First-principles data

Sc3Mn2PdGe3 (Amm2) / r2SCAN (remark: not the ground state; doubtful; without LO-TO splitting) / highest zone-center phonon: 252 cm-1
ZnPt2Rh (I4/mmm) / PBEsol (remark: without LO-TO splitting) / highest zone-center phonon: 217 cm-1